Simulation summary

antiperovskite Sr3PbO in Pm-3m, (110) surface by r²SCAN (remark: on (110), N next to Sr, H to O) => energy of NH3's fragments side by side in r2SCAN -0.81 eV
LaZnSnO in P4/nmm, (102) surface by r²SCAN (remark: on (102), N next to La, H to O) => energy of NH3's fragments side by side in r2SCAN -0.35 eV
HfTi₃C₃N in P2₁/m, monoclinic, (101) facet by r²SCAN (remark: on (101), N next to Hf, H to C) => energy of NH3's fragments side by side in r2SCAN -0.82 eV
Sr₆PbGeO₂ in R32, rhombohedral, (101̄4) facet by r²SCAN (remark: on (10−14), N next to Sr, H to O) => energy of NH3's fragments side by side in r2SCAN -0.98 eV
GaAl2GeSiAs3 in R3m, (11-20) surface by r²SCAN (remark: on (11−20), N next to Si, H to Ge) => energy of NH3's fragments side by side in r2SCAN -1.94 eV